According to PBEsol, TiNb2TaSi4 (space group Pmm2, no. 25) (-2% uniaxial strain along [100]) has a maximum first-shell bond length around silicon of 2.937 Å and an average lateral strain of 1.032 %.
At the PBEsol level, Pt4GeSi (space group C2/m) (at 1.5 GPa) shows a maximum first-shell bond length around silicon of 2.497 Å and a volumetric strain of -0.694 %.
According to PBEsol, ordered Si0.5Ge0.5 (space group Iba2, no. 45) (+2.4% biaxial strain in the (001) plane) has a maximum first-shell bond length around silicon of 2.464 Å and a (001) out-of-plane strain of -1.301 %.
At the r2SCAN level, Sn4Si4C5Ge3 (space group Pm, no. 6) (-0.75% biaxial strain in the (100) plane) shows a maximum first-shell bond length around silicon of 2.033 Å and a (100) out-of-plane strain of 0.465 %.
At the PBE level, GeSi2N4 (space group Pm, no. 6) (-3% uniaxial strain along [001]) shows a maximum first-shell bond length around silicon of 1.790 Å and an average lateral strain of 0.885 %.
According to PBEsol, Pt7Si4 (space group Imm2, no. 44) (at 2 GPa) has a maximum first-shell bond length around silicon of 3.089 Å and a volumetric strain of -0.872 %.
At the PBE level, Sr2PdZnSi6 (space group Cm, no. 8) (at 20 GPa) shows a maximum first-shell bond length around silicon of 2.410 Å and a volumetric strain of -16.15 %.
At the PBEsol level, Co2GeSi (space group P21) (+1% biaxial strain in the (001) plane) shows a maximum first-shell bond length around silicon of 2.819 Å and a (001) out-of-plane strain of -0.853 %.